Calculated properties

Crystal	Case	Theory	Remark	Bond dissociation energy at 0 K [eV]
gas-phase dissociation MoO2Cl(OiPr) → MoO2Cl + OiPr	-	PBE0-D3(BJ)//ωB97X-D3(BJ)	not checked against measurements	4.21
reaction As(CF3)(g) → As(g) + CF3(g)	-	r2SCAN-D4//ωB97X-D3(BJ)	not checked against measurements	2.28
splitting of a free FCN molecule into neutral CF and N fragments	parent molecule: cyanogen fluoride	CCSD(T)//ωB97X-D3(BJ)	not checked against measurements	7.14
reaction Pd(OH)(g) → Pd(g) + OH(g)	-	ωB97M-V//ωB97X-D3(BJ)	not checked against measurements	2.18
splitting of a free CFClBr molecule into neutral CFCl and Br fragments	-	CCSD(T)//ωB97X-D3(BJ)	not checked against measurements	1.77
removal of SH from gaseous Ta(SH)3 to leave Ta(SH)2	-	r2SCAN-D4//ωB97X-D3(BJ)	not checked against measurements; a ground state's spin is unsure; the neutral has a lower form	3.88
the gas-phase dissociation Se(iPr) → Se + iPr	-	PBE0-D3(BJ)//ωB97X-D3(BJ)	not checked against measurements	2.54
removal of CO from gaseous Mn(CO)5 to leave Mn(CO)4	-	B2GP-PLYP-D3(BJ)//ωB97X-D3(BJ)	not checked against measurements; the double hybrid and the other functionals disagree; a ground state's spin is unsure; spin-contaminated	2.77
splitting of a free CF3CHFCF3 molecule into neutral CF3CHFCF2 and F fragments	parent molecule: 1,1,1,2,3,3,3-heptafluoropropane	r2SCAN-D4//ωB97X-D3(BJ)	not checked against measurements	5.14
removal of NO from gaseous Ir(CO)(NO) to leave Ir(CO)	-	CCSD(T)//ωB97X-D3(BJ)	not checked against measurements; some of this molecule's thresholds have a large triples correction	2.61
gas-phase dissociation SiMe3(NEt2) → SiMe2(NEt2) + CH3	-	B2GP-PLYP-D3(BJ)//ωB97X-D3(BJ)	not checked against measurements	3.77
removal of C2H4 from gaseous AlF3(C2H4) to leave AlF3	-	PBE0-D3(BJ)//ωB97X-D3(BJ)	not checked against measurements	0.73
gas-phase dissociation Mo(NtBu)2Me → Mo(NtBu)2 + CH3	-	B2GP-PLYP-D3(BJ)//ωB97X-D3(BJ)	not checked against measurements; a ground state's spin is unsure	3.05
gas-phase dissociation Mo(MeCp)2 → Mo(MeCp) + MeCp	-	r2SCAN-D4//ωB97X-D3(BJ)	not checked against measurements	5.15
gas-phase dissociation InMe3(OH2) → InMe2(OH2) + CH3	-	ωB97M-V//ωB97X-D3(BJ)	not checked against measurements	2.83
PH2 + PH2 dissociation channel of the isolated P2H4 molecule	parent molecule: diphosphane	PBE0-D3(BJ)//ωB97X-D3(BJ)	not checked against measurements	2.41
the gas-phase dissociation Ga(vinyl)2 → Ga(vinyl) + C2H3	-	B2GP-PLYP-D3(BJ)//ωB97X-D3(BJ)	not checked against measurements	1.79
the gas-phase dissociation TiCpCl2 → TiCl2 + Cp	-	ωB97M-V//ωB97X-D3(BJ)	not checked against measurements	3.95
gas-phase dissociation n-C6H14 → nPr + nPr	parent molecule: hexane	CCSD(T)//ωB97X-D3(BJ)	not checked against measurements	3.75
the gas-phase dissociation HNC → CN + H	parent molecule: hydrogen isocyanide	r2SCAN-D4//ωB97X-D3(BJ)	not checked against measurements	4.69
removal of PF3 from gaseous IrCl(PF3) to leave IrCl	-	r2SCAN-D4//ωB97X-D3(BJ)	not checked against measurements	2.61
the gas-phase dissociation AlF(OH)2 → AlF(OH) + OH	-	PBE0-D3(BJ)//ωB97X-D3(BJ)	not checked against measurements	5.23
splitting of a free CrOBr2 molecule into neutral CrOBr and Br fragments	-	CCSD(T)//ωB97X-D3(BJ)	not checked against measurements; some of this molecule's thresholds have a large triples correction; spin-contaminated	3.13
reaction Si(NSi2H6)(g) → Si(g) + NSi2H6(g)	-	ωB97M-V//ωB97X-D3(BJ)	not checked against measurements	4.53
gas-phase dissociation GaHEt → GaH + C2H5	-	PBE0-D3(BJ)//ωB97X-D3(BJ)	not checked against measurements	1.30
gas-phase dissociation Cu(acac)(SMe2) → Cu(acac) + Me2S	acac: acetylacetonato	ωB97M-V//ωB97X-D3(BJ)	not checked against measurements	1.25
gas-phase dissociation SiCl3(NEtMe) → SiCl3 + NEtMe	-	PBE0-D3(BJ)//ωB97X-D3(BJ)	not checked against measurements	3.93
gas-phase dissociation Si2Me6 → SiMe3 + SiMe3	-	ωB97M-V//ωB97X-D3(BJ)	not checked against measurements	3.49
the gas-phase dissociation Ir(O)H2 → IrH2 + O	-	r2SCAN-D4//ωB97X-D3(BJ)	not checked against measurements	4.95
gas-phase dissociation MeCN → CMe + N	parent molecule: acetonitrile	ωB97M-V//ωB97X-D3(BJ)	not checked against measurements	9.21
removal of NO from gaseous Co(CO)2(NO) to leave Co(CO)2	-	PBE0-D3(BJ)//ωB97X-D3(BJ)	not checked against measurements; the double hybrid and the other functionals disagree	1.80
the gas-phase dissociation CH3I → CH3 + I	-	PBE0-D3(BJ)//ωB97X-D3(BJ)	not checked against measurements	2.37